Relaxed structures from a DFT study of these cases:
- C on O's site with added H near the interface of amorphous HfO2 on amorphous InGaZnO4
- C on O's site near the interface of amorphous HfO2 on amorphous InGaZnO4

They can include metastable forms and reference structures, such as a clean host or a free molecule. Learned potentials proposed many of the starting structures, and made any amorphous part.

A periodic cell (CGa20HHf40In20O159Zn20, charge +2, net moment 1 μB), relaxed in r2SCAN:
261
Lattice="11 0 0 0 11 0 0 0 26.3517" pbc="T T T"
O 7.836 1.02 0.04
O 6.015 8.383 0.096
In 1.734 9.33 0.211
O 5.18 0.078 0.44
O 4.361 5.711 0.457
Ga 0.932 4.377 0.706
O 3.41 8.233 0.733
In 9.47 2.189 0.825
O 10.439 5.638 0.919
Zn 5.268 2.019 0.976
O 0.188 8.032 1.102
Zn 6.973 7.483 1.548
O 7.615 9.764 1.535
O 7.171 5.4 1.69
In 4.855 9.576 1.811
In 9.712 9.661 1.789
O 0.773 10.341 1.843
In 1.92 1.077 1.885
O 1.931 5.486 1.902
O 0.927 2.958 2.046
Zn 7.278 0.595 2.053
O 3.712 2.158 2.187
Ga 8.999 5.495 2.197
O 8.786 7.436 2.234
O 6.686 2.441 2.312
Ga 0.634 6.794 2.405
In 3.613 6.698 2.456
O 9.285 0.862 2.597
O 9.269 3.662 2.618
O 5.409 7.775 2.807
O 3.219 10.458 2.841
Zn 2.914 3.772 2.862
Zn 6.168 4.187 2.908
O 1.896 7.864 3.203
O 4.489 4.864 3.445
O 5.854 10.89 3.375
O 10.466 5.966 3.631
Ga 1.612 9.676 3.568
Zn 4.244 0.963 3.711
Zn 8.151 2.48 3.828
In 0.106 3.88 3.812
O 10.309 9.338 3.891
O 1.229 0.652 4.105
In 9.125 7.633 4.361
In 10.192 0.425 4.579
O 1.995 4.085 4.573
O 7.709 6.03 4.564
O 3.719 6.841 4.849
In 5.854 7.243 4.793
Ga 6.85 10.43 4.816
O 6.762 3.318 4.991
O 7.347 8.71 4.97
O 8.173 0.727 5.211
O 10.184 2.659 5.194
O 3.747 1.805 5.372
O 2.095 9.492 5.438
In 3.675 4.805 5.537
Ga 7.271 4.825 5.898
Ga 3.021 8.022 6.027
In 2.051 0.697 6.091
Zn 5.44 2.184 6.066
O 5.961 0.106 6.296
O 5.647 5.643 6.301
O 10.959 10.751 6.494
C 9.714 7.816 6.683
O 4.759 8.464 6.676
H 9.016 8.644 6.845
Zn 0.537 8.896 6.776
Ga 10.605 3.074 6.949
Ga 7.735 0.983 7.087
O 1.774 7.404 7.238
O 0.047 4.805 7.389
O 8.324 4.869 7.41
Ga 4.875 10.146 7.447
O 0.989 1.948 7.59
O 3.29 4.55 7.56
Ga 9.72 6.093 7.645
O 6.471 2.259 7.69
Zn 5.553 6.97 7.747
O 3.142 10.739 7.698
O 9.191 2.16 7.778
O 8.463 10.56 8.015
Zn 1.723 5.608 8.09
In 10.389 0.39 8.458
O 7.211 7.294 8.673
O 0.621 9.528 8.83
In 7.781 3.457 8.953
O 5.753 10.427 9.006
Zn 1.992 2.294 9.174
Ga 4.188 4.543 9.269
O 4.506 6.457 9.263
In 7.539 9.222 9.295
Ga 2.392 10.031 9.271
Zn 5.47 1.389 9.442
O 10.286 6.656 9.366
O 3.912 2.685 9.531
O 6.085 4.482 10.009
O 3.639 8.912 9.998
O 2.379 5.412 10.083
Ga 10.9 8.344 10.094
O 2.114 0.493 10.282
O 7.145 1.951 10.289
O 10.077 0.914 10.414
O 9.01 3.966 10.603
In 6.322 6.597 10.567
Ga 3.146 7.146 10.561
O 9.267 9.032 10.6
Ga 9.617 5.691 10.814
O 1.317 2.778 10.943
O 1.397 7.909 11.087
O 6.46 8.773 11.088
Ga 4.892 9.832 11.139
O 5.011 0.659 11.287
In 8.3 0.66 11.387
Zn 0.629 0.594 11.583
In 3.363 1.853 11.576
Ga 1.69 4.428 11.637
O 8.167 6.446 11.626
Zn 6.747 3.338 11.721
O 10.993 5.223 11.925
O 4.531 6.743 11.878
O 3.481 3.936 12.118
In 9.863 3.226 12.467
In 8.591 8.447 12.572
O 0.248 9.924 12.564
O 4.214 9.397 12.809
O 7.917 2.167 12.898
Ga 4.449 5.23 12.896
Ga 1.047 8.311 12.981
O 8.036 10.492 13.03
O 10.761 1.536 13.196
O 6.175 4.532 13.15
O 2.617 0.997 13.313
O 10.381 7.47 13.377
O 2.005 6.674 13.453
Zn 5.52 8.259 13.52
O 1.159 3.898 13.59
Zn 7.753 5.789 13.733
O 7.216 7.622 13.854
O 9.375 4.596 13.996
Zn 10.272 10.701 13.974
Hf 0.215 5.708 14.144
Zn 3.256 10.316 14.164
Hf 1.419 2.108 14.47
Hf 7.41 0.957 14.634
O 4.247 5.504 14.725
O 1.836 8.842 14.745
O 5.645 2.248 15.068
Hf 2.98 7.119 15.277
O 4.703 8.198 15.343
Hf 5.663 4.226 15.402
O 8.958 10.868 15.395
O 0.657 0.301 15.521
O 8.42 2.345 15.727
O 7.336 5.192 15.689
O 6.078 10.816 15.729
O 2.87 2.606 15.839
O 1.639 5.638 15.839
O 0.079 2.785 15.93
O 10.188 6 15.927
O 3.331 10.722 16.065
Hf 9.178 4.253 16.208
Hf 4.512 1.248 16.516
Hf 9.992 1.147 16.579
Hf 1.293 9.717 16.715
Hf 5.834 9.028 16.785
O 7.503 8.017 16.94
O 2.391 7.837 17.144
O 10.795 8.245 17.14
O 5.375 4.287 17.341
Hf 1.754 3.34 17.474
Hf 0.59 6.395 17.454
O 10.874 4.321 17.664
O 10.462 10.588 17.834
O 5.078 7.395 17.931
O 5.844 1.458 18.033
O 8.298 4.609 17.983
Hf 6.742 6.102 18.145
Hf 9.031 8.737 18.14
O 9.319 1.98 18.302
O 3.462 2.262 18.255
O 2.238 10.233 18.358
O 5.084 9.912 18.528
O 1.019 1.95 18.642
O 2.104 5.125 18.561
O 7.941 10.383 18.558
Hf 3.533 8.479 19.008
Hf 5.21 3.205 19.128
O 8.106 7.172 19.211
Hf 9.808 3.785 19.317
O 10.58 6.101 19.336
Hf 9.648 0.422 19.635
Hf 6.295 0.235 19.732
Hf 2.538 0.826 19.656
O 5.855 5.28 19.725
O 1.661 7.746 19.698
O 9.964 8.875 19.992
O 6.828 2.497 20.157
O 4.543 1.255 20.368
Hf 1.377 5.737 20.378
O 0.487 0.153 20.613
O 8.638 4.788 20.589
O 2.975 9.906 20.62
O 0.422 4.005 20.737
O 4.268 7.594 20.68
O 9.675 2.193 20.761
O 4.138 3.823 20.752
O 8.089 0.154 20.917
Hf 9.251 6.713 20.917
Hf 0.79 9.104 21.03
O 2.253 1.971 21.368
O 5.962 9.912 21.453
Hf 4.669 5.702 21.554
Hf 7.493 3.546 21.721
O 0.156 7.003 21.768
Hf 0.365 2.21 21.858
O 7.859 7.804 21.887
O 2.549 5.928 21.991
Hf 4.156 9.214 22.24
Hf 4.109 2.299 22.264
O 6.481 5.202 22.348
Hf 7.873 9.774 22.386
O 2.064 8.669 22.61
O 10.044 9.536 22.572
O 3.992 0.208 22.834
O 6.136 2.396 22.864
O 8.941 5.68 22.922
O 4.131 4.265 23.147
O 8.683 2.911 23.232
O 5.074 7.379 23.156
Hf 1.51 6.944 23.444
O 0.615 0.805 23.461
O 0.385 3.38 23.522
Hf 7.23 6.733 23.584
O 8.502 0.134 23.986
O 7.261 8.757 24.129
O 3.28 2.146 24.287
Hf 9.71 4.397 24.318
Hf 10.386 10.414 24.35
O 6.103 0.269 24.527
Hf 7.306 1.947 24.53
O 3.881 9.272 24.549
O 0.063 6.026 24.614
O 2.922 6.294 24.736
Hf 4.11 0.255 24.852
O 0.59 8.632 24.882
Hf 1.189 2.064 25.009
O 5.776 5.779 25.007
Hf 4.012 4.264 25.076
O 8.416 6.345 25.34
Hf 4.498 7.446 25.308
O 8.289 3.536 25.622
O 5.592 3.044 25.701
Hf 7.238 10.011 25.785
O 10.758 0.831 25.917
Hf 10.121 7.286 25.871
O 9.282 9.275 25.9
O 10.778 3.37 25.958
O 2.29 3.681 26
O 2.366 0.41 26.103
Zn 6.94 4.779 26.228

A periodic cell (CGa20HHf40In20O159Zn20, charge +3), relaxed in r2SCAN:
261
Lattice="11 0 0 0 11 0 0 0 26.3517" pbc="T T T"
O 7.897 1.15 0.089
O 6.015 8.491 0.124
In 1.706 9.403 0.239
O 5.219 0.122 0.453
O 3.423 8.295 0.618
Ga 0.812 4.408 0.663
O 4.43 5.202 0.792
O 10.33 5.671 0.834
Zn 5.136 2.03 0.928
In 9.627 2.13 0.9
O 0.187 8.022 1.161
O 7.675 9.838 1.531
O 7.221 5.631 1.624
Zn 6.976 7.672 1.63
In 4.818 9.627 1.805
In 1.909 1.126 1.892
O 0.649 2.846 1.915
O 1.791 5.463 1.925
In 9.714 9.546 1.893
O 0.758 10.37 1.909
Zn 7.234 0.684 2.021
Zn 5.765 4.411 2.099
In 3.589 6.677 2.095
O 3.63 2.267 2.207
Ga 9.002 5.62 2.217
O 6.429 2.584 2.309
O 8.759 7.544 2.422
O 9.221 3.779 2.541
Ga 0.654 6.852 2.541
O 9.114 1.061 2.829
Zn 2.969 3.967 2.791
O 5.28 7.777 2.765
O 3.263 10.577 2.861
O 2.013 7.911 3.16
O 5.911 10.997 3.359
Zn 7.932 2.754 3.508
O 4.599 4.931 3.56
O 10.443 5.973 3.647
Ga 1.718 9.719 3.592
Zn 4.325 1.15 3.724
In 0.001 3.83 3.76
O 10.253 9.396 3.986
O 1.278 0.674 4.157
O 1.896 3.993 4.43
In 9.01 7.626 4.534
In 10.235 0.45 4.574
O 7.654 5.799 4.628
In 5.672 6.749 4.591
Ga 6.49 10.159 4.856
O 3.594 6.651 5.031
O 6.985 8.451 4.974
O 10.127 2.607 5.276
O 7.259 2.843 5.321
O 3.719 2.089 5.421
O 2.184 9.513 5.46
In 3.52 4.569 5.582
O 8.168 0.069 5.703
Ga 7.236 4.62 5.964
O 5.29 10.901 6.006
In 2.158 0.664 6.103
Ga 2.932 7.913 6.094
H 8.506 10.362 6.304
O 5.548 5.242 6.356
Zn 5.228 1.873 6.457
Ga 8.036 1.744 6.598
O 10.934 10.866 6.606
C 9.227 7.703 6.758
Zn 0.531 9.054 6.78
Ga 10.703 3.128 6.957
O 4.544 8.173 7.037
O 1.475 7.424 7.118
O 8.907 8.781 7.314
O 1.127 2.026 7.524
O 8.211 4.622 7.54
O 10.891 4.844 7.5
Ga 4.849 9.897 7.492
O 2.916 4.536 7.556
O 6.581 2.072 7.738
Ga 9.444 6.014 7.836
Zn 5.448 6.597 7.791
O 3.18 10.7 7.846
O 9.344 2.082 7.864
Zn 1.554 5.781 8.152
O 6.301 10.296 8.543
Zn 2.32 3.07 8.632
In 10.907 0.608 8.673
O 7.15 6.948 8.757
O 0.579 9.437 8.818
In 7.838 3.263 9.155
In 7.621 8.88 9.249
Zn 5.658 1.087 9.3
O 4.152 2.581 9.308
Ga 2.373 9.889 9.337
O 4.522 6.106 9.438
O 10.184 6.654 9.501
Ga 4.511 4.302 9.845
O 3.675 8.747 9.943
O 1.999 5.718 10.126
Ga 10.864 8.319 10.129
O 1.698 0.316 10.233
O 6.333 4.356 10.312
O 1.534 2.906 10.445
O 9.959 0.891 10.475
O 7.067 1.768 10.464
Ga 3.132 7.073 10.619
O 9.218 9.079 10.628
O 4.642 0.323 10.743
O 9.112 3.872 10.656
In 6.357 6.524 10.722
Ga 9.643 5.617 10.94
O 6.453 8.709 11.027
In 3.134 1.668 11.145
O 1.389 8.168 11.18
Ga 4.852 9.599 11.203
In 8.24 0.428 11.479
Ga 1.7 4.41 11.47
O 3.699 4.052 11.622
Zn 0.428 0.304 11.679
O 8.219 6.423 11.741
Zn 6.742 3.182 11.936
O 4.52 6.773 11.947
O 0.002 5.027 12.005
In 9.815 3.104 12.519
In 8.792 8.463 12.744
O 10.857 9.761 12.735
Ga 4.406 5.207 12.894
O 4.358 9.41 12.923
O 7.985 2.051 12.982
O 2.749 0.98 13.101
Ga 1.019 8.273 13.058
O 10.973 1.547 13.164
O 6.128 4.498 13.211
O 7.928 10.418 13.203
O 1.608 3.888 13.398
O 10.459 7.27 13.388
O 2.039 6.66 13.474
Zn 7.787 5.763 13.723
Zn 5.693 8.347 13.683
O 7.347 7.623 13.925
O 9.436 4.537 14.007
Hf 0.341 5.551 14.141
Zn 3.306 10.354 14.176
Zn 10.451 10.815 14.218
Hf 1.698 2.144 14.375
O 4.205 5.471 14.7
O 1.864 8.878 14.706
Hf 7.566 0.934 14.797
O 5.831 2.254 15.148
Hf 3.007 7.12 15.281
Hf 5.634 4.224 15.434
O 4.735 8.167 15.395
O 0.855 0.362 15.537
O 7.323 5.192 15.637
O 9.146 10.968 15.577
O 3.132 2.685 15.748
O 0.372 2.915 15.75
O 8.667 2.407 15.772
O 6.183 10.813 15.805
O 1.726 5.55 15.876
O 10.278 6.012 15.877
O 3.447 10.741 16.047
Hf 9.146 4.354 16.195
Hf 4.616 1.259 16.538
Hf 10.286 1.344 16.708
Hf 1.286 9.717 16.748
Hf 5.837 9.05 16.849
O 7.504 8.042 16.968
O 2.367 7.839 17.116
O 10.793 8.256 17.135
Hf 1.851 3.442 17.337
O 5.394 4.362 17.376
Hf 0.596 6.4 17.446
O 10.862 4.279 17.627
O 10.518 10.619 17.848
O 8.286 4.689 17.979
O 5.064 7.433 17.973
O 5.886 1.518 18.061
Hf 9.042 8.783 18.146
O 3.471 2.341 18.235
Hf 6.737 6.148 18.208
O 1.038 1.872 18.258
O 9.33 2 18.349
O 2.285 10.24 18.331
O 2.097 5.169 18.547
O 5.089 9.967 18.556
O 7.946 10.409 18.604
Hf 3.533 8.511 19.023
Hf 5.203 3.26 19.157
O 8.118 7.23 19.235
Hf 9.802 3.835 19.318
O 10.594 6.123 19.311
Hf 2.538 0.874 19.603
Hf 9.627 0.437 19.654
O 1.664 7.79 19.7
Hf 6.301 0.295 19.767
O 5.85 5.329 19.764
O 9.986 8.919 19.991
O 6.831 2.555 20.168
O 4.535 1.326 20.339
Hf 1.386 5.772 20.379
O 0.504 0.218 20.56
O 8.64 4.845 20.576
O 2.959 9.984 20.611
O 0.443 4.019 20.673
O 4.247 7.646 20.68
O 9.684 2.235 20.759
O 4.11 3.896 20.765
Hf 9.273 6.77 20.922
O 8.086 0.221 20.96
Hf 0.8 9.151 21.039
O 2.244 2.03 21.288
O 5.967 9.973 21.454
Hf 4.664 5.758 21.587
Hf 7.507 3.594 21.729
Hf 0.368 2.232 21.848
O 0.181 7.041 21.765
O 7.896 7.887 21.888
O 2.548 5.95 22.012
Hf 4.155 9.319 22.218
Hf 4.083 2.402 22.272
O 6.49 5.258 22.333
Hf 7.867 9.843 22.425
O 2.076 8.709 22.611
O 10.061 9.585 22.568
O 4.023 0.324 22.809
O 6.124 2.47 22.847
O 8.947 5.719 22.884
O 5.051 7.468 23.08
O 8.7 2.905 23.212
O 4.152 4.345 23.212
O 0.602 0.84 23.443
O 0.398 3.423 23.481
Hf 7.235 6.788 23.534
Hf 1.571 6.974 23.468
O 8.517 0.129 24.052
O 7.161 8.812 24.133
O 3.183 2.19 24.238
Hf 9.704 4.424 24.264
Hf 10.405 10.437 24.361
O 6.14 0.334 24.54
O 3.949 9.408 24.456
Hf 7.254 2.075 24.562
O 0.105 6.044 24.581
Hf 4.148 0.387 24.83
O 3.003 6.415 24.839
O 0.636 8.663 24.901
Hf 1.185 2.115 24.977
O 5.794 5.94 24.962
Hf 4.018 4.357 25.184
Hf 4.601 7.631 25.17
O 8.447 6.52 25.261
O 8.158 3.737 25.485
O 5.473 2.913 25.59
Hf 10.182 7.32 25.843
Hf 7.292 10.086 25.78
O 10.833 0.811 25.941
O 10.682 3.378 25.881
O 9.31 9.284 25.9
O 2.206 3.752 25.967
O 2.424 0.445 26.133
Zn 7.108 5.178 26.127

A periodic cell (CGa20HHf40In20O159Zn20, charge +3), relaxed in r2SCAN:
261
Lattice="11 0 0 0 11 0 0 0 26.3517" pbc="T T T"
O 7.851 1.025 0.081
O 6.07 8.405 0.114
In 1.75 9.328 0.198
O 4.426 5.729 0.438
O 5.189 0.094 0.454
Ga 0.922 4.369 0.708
O 3.453 8.272 0.679
In 9.506 2.216 0.855
O 10.418 5.633 0.895
Zn 5.246 2.044 0.967
O 0.227 8.005 1.107
Zn 7.021 7.568 1.609
O 7.631 9.784 1.556
O 7.213 5.462 1.704
In 4.825 9.586 1.819
In 9.743 9.644 1.795
O 0.791 10.347 1.809
In 1.922 1.083 1.875
Zn 7.265 0.612 2.038
O 0.838 2.905 2.008
O 1.897 5.421 1.957
O 3.7 2.178 2.182
Ga 9.037 5.527 2.231
In 3.678 6.623 2.241
O 6.667 2.439 2.325
O 8.815 7.485 2.31
Ga 0.688 6.802 2.446
O 9.251 0.876 2.611
O 9.253 3.679 2.636
O 5.399 7.781 2.795
Zn 2.942 3.792 2.873
Zn 6.206 4.22 2.867
O 3.217 10.483 2.861
O 1.992 7.869 3.154
O 4.532 4.864 3.447
O 5.881 10.906 3.367
Ga 1.589 9.664 3.545
O 10.494 5.959 3.624
Zn 4.257 0.982 3.702
In 0.116 3.863 3.802
O 10.397 9.362 3.848
Zn 8.167 2.484 3.854
O 1.223 0.657 4.11
In 9.192 7.654 4.451
In 10.182 0.417 4.565
O 2.006 4.019 4.581
O 7.727 6.001 4.576
In 5.841 7.174 4.755
Ga 6.836 10.392 4.83
O 3.717 6.803 4.88
O 6.786 3.276 5.035
O 7.316 8.668 4.974
O 8.164 0.678 5.232
O 10.164 2.649 5.187
O 3.761 1.795 5.377
O 2.067 9.473 5.437
In 3.673 4.787 5.541
Ga 7.279 4.806 5.914
Ga 2.997 7.993 6.009
In 2.056 0.693 6.073
Zn 5.455 2.161 6.068
O 5.948 0.057 6.322
O 5.646 5.606 6.314
O 10.912 10.691 6.481
C 9.711 7.709 6.614
Zn 0.5 8.863 6.639
O 4.689 8.438 6.741
Ga 10.573 3.037 6.95
Ga 7.718 0.935 7.095
O 1.643 7.363 7.148
H 9.155 8.508 7.122
O 8.304 4.835 7.446
O 0.015 4.742 7.459
Ga 4.842 10.121 7.475
O 0.957 1.893 7.575
O 3.262 4.577 7.575
O 6.437 2.199 7.73
Ga 9.704 6.07 7.676
O 3.117 10.749 7.704
O 9.163 2.116 7.778
Zn 5.517 6.936 7.75
Zn 1.671 5.578 8.097
O 8.431 10.527 8.052
In 10.368 0.338 8.454
O 7.167 7.264 8.697
O 0.587 9.484 8.813
In 7.772 3.423 8.96
O 5.707 10.395 9.062
Zn 1.956 2.262 9.159
Ga 4.156 4.533 9.284
O 4.488 6.438 9.303
In 7.526 9.179 9.316
Ga 2.339 10.018 9.255
Zn 5.458 1.404 9.433
O 10.269 6.624 9.411
O 3.879 2.671 9.515
O 6.059 4.451 10.024
O 3.594 8.896 9.972
O 2.338 5.425 10.091
Ga 10.879 8.314 10.095
O 2.083 0.474 10.282
O 7.127 1.923 10.306
O 10.07 0.909 10.402
In 6.306 6.561 10.573
Ga 3.12 7.144 10.577
O 9.251 9.02 10.615
O 8.937 3.957 10.657
Ga 9.58 5.677 10.845
O 1.315 2.776 10.934
Ga 4.885 9.844 11.027
O 1.378 7.915 11.107
O 6.427 8.747 11.117
O 4.977 0.673 11.261
In 8.309 0.651 11.393
Zn 0.605 0.58 11.584
In 3.323 1.865 11.565
Ga 1.663 4.429 11.636
Zn 6.76 3.355 11.724
O 8.139 6.449 11.662
O 10.959 5.198 11.947
O 4.518 6.777 11.928
O 3.476 3.956 12.085
In 9.833 3.228 12.502
In 8.592 8.45 12.593
O 0.21 9.923 12.577
O 4.244 9.487 12.759
O 7.901 2.164 12.908
Ga 4.436 5.225 12.908
Ga 1.022 8.317 12.99
O 8.034 10.492 13.04
O 10.749 1.537 13.194
O 6.172 4.549 13.161
O 2.606 1.004 13.309
O 10.366 7.463 13.392
Zn 5.497 8.253 13.394
O 1.989 6.676 13.459
O 1.164 3.9 13.593
Zn 7.734 5.815 13.76
O 7.184 7.653 13.874
O 9.352 4.605 14.022
Zn 10.249 10.708 13.989
Zn 3.24 10.317 14.144
Hf 0.207 5.705 14.156
Hf 1.406 2.11 14.471
Hf 7.401 0.97 14.639
O 4.226 5.485 14.735
O 1.841 8.855 14.725
O 5.635 2.254 15.06
O 4.711 8.197 15.24
Hf 2.975 7.114 15.266
Hf 5.663 4.23 15.404
O 8.943 10.878 15.412
O 0.648 0.31 15.521
O 8.403 2.358 15.741
O 7.322 5.228 15.726
O 6.061 10.831 15.721
O 2.86 2.602 15.837
O 1.634 5.639 15.844
O 0.063 2.796 15.925
O 10.184 6.015 15.936
O 3.335 10.714 16.048
Hf 9.18 4.261 16.217
Hf 4.491 1.257 16.5
Hf 9.984 1.157 16.587
Hf 5.825 9.027 16.724
Hf 1.295 9.734 16.712
O 7.506 8.059 16.925
O 2.393 7.857 17.124
O 10.797 8.265 17.134
O 5.359 4.258 17.334
Hf 1.76 3.364 17.47
Hf 0.592 6.415 17.457
O 10.88 4.335 17.656
O 5.055 7.396 17.843
O 10.474 10.608 17.843
O 5.816 1.442 18.032
O 8.302 4.617 17.991
Hf 6.772 6.101 18.116
Hf 9.038 8.766 18.136
O 9.339 2.003 18.315
O 3.461 2.269 18.253
O 2.256 10.26 18.342
O 5.12 9.888 18.507
O 2.114 5.142 18.554
O 7.967 10.423 18.574
O 1.028 1.987 18.657
Hf 3.528 8.496 18.989
Hf 5.204 3.215 19.139
O 8.119 7.179 19.18
Hf 9.836 3.806 19.326
O 10.591 6.103 19.329
Hf 9.651 0.446 19.648
Hf 6.306 0.233 19.745
Hf 2.544 0.841 19.671
O 5.846 5.296 19.68
O 1.659 7.763 19.673
O 9.972 8.88 19.987
O 6.833 2.486 20.138
O 4.548 1.261 20.36
Hf 1.398 5.755 20.378
O 0.493 0.169 20.611
O 8.645 4.799 20.579
O 4.272 7.594 20.636
O 2.982 9.913 20.604
O 0.443 4.022 20.731
O 9.66 2.227 20.79
O 4.156 3.832 20.771
O 8.095 0.176 20.936
Hf 9.27 6.73 20.904
Hf 0.798 9.114 21.027
O 2.268 1.985 21.379
O 5.969 9.919 21.436
Hf 4.694 5.716 21.561
Hf 7.538 3.507 21.708
O 0.18 7.025 21.752
O 7.876 7.833 21.847
Hf 0.378 2.231 21.868
O 2.571 5.935 21.986
Hf 4.172 9.204 22.231
Hf 4.12 2.331 22.294
O 6.53 5.187 22.284
Hf 7.902 9.784 22.398
O 2.081 8.687 22.6
O 10.046 9.555 22.574
O 4.037 0.214 22.814
O 6.157 2.402 22.862
O 8.987 5.699 22.889
O 5.093 7.374 23.085
O 4.17 4.286 23.191
O 8.679 2.934 23.283
Hf 1.541 6.957 23.443
O 0.613 0.812 23.453
O 0.391 3.394 23.518
Hf 7.26 6.725 23.539
O 8.503 0.124 24.028
O 7.257 8.754 24.12
O 3.26 2.113 24.262
Hf 9.705 4.422 24.352
Hf 10.398 10.431 24.365
O 3.951 9.264 24.51
O 6.113 0.302 24.553
Hf 7.277 2.009 24.576
O 0.105 6.027 24.607
O 2.968 6.334 24.713
Hf 4.117 0.244 24.847
O 5.886 5.825 24.878
O 0.604 8.642 24.875
Hf 1.203 2.075 24.997
Hf 4.029 4.352 25.152
O 8.477 6.329 25.294
Hf 4.584 7.428 25.309
O 5.591 3.055 25.693
O 8.271 3.575 25.672
Hf 7.261 10.023 25.768
O 10.769 0.842 25.917
O 10.78 3.381 25.934
Hf 10.162 7.281 25.866
O 9.296 9.266 25.922
O 2.3 3.685 26.003
O 2.384 0.403 26.093
Zn 6.933 4.9 26.23
